PBEsol ΔSCF on r²SCAN+rVV10 geometries run on bare alpha-Al2O3 (0001), surface Al atom (bonded to 3 O, and to As of the adsorbate; 0.2 Å above the adsorbate-free surface's top heavy atom) beside intact adsorbed AsH3, coverage 0.73 × 10¹⁴ cm⁻² (remark: its lab check passed, but had no case like this) finished: ΔBE(Al 2p3/2) vs. the substrate peak = -0.07 eV
PBEsol ΔSCF on r²SCAN+rVV10 geometries run on bare RuAl(110), surface Al atom (bonded to 6 Ru and 3 Al, and to N of the adsorbate; level with the adsorbate-free surface's top heavy atom) beside adsorbed atomic N, coverage 1.00 per nm² (remark: its lab check passed, but had no case like this) finished: ΔBE(Al 2p3/2) vs. the substrate peak = 0.58 eV